Calculated properties

KBiSSe (P2/m) by RPA@r²SCAN → configurational energy relative to the ordered R3m structure containing 33% unlike pairs 16.25 meV/atom